Calculated properties

Q: What does a mean-field microkinetic model on RPBE//rev-vdW-DF2 (worse than guessing on published processes) give for thermal atomic layer deposition of Ru on Ru(0001) using RuCp2 and CH₃CH₂OH (doses: 10 Pa for 2 s then 100 Pa for 10 s, with 5 s purges) (remark: this model missed its lab check; the model has no sink for the precursor's carbon, so any that stays limits growth; no growth of Ru; that may be false, as this functional puts deposition too far uphill)?
A: The net Ru deposition per ALD cycle at 100 °C is 0.00 atoms/nm², the net Ru deposition per ALD cycle at 200 °C is 0.00 atoms/nm², the net Ru deposition per ALD cycle at 300 °C is 0.00 atoms/nm² and the net Ru deposition per ALD cycle at 400 °C is 0.00 atoms/nm².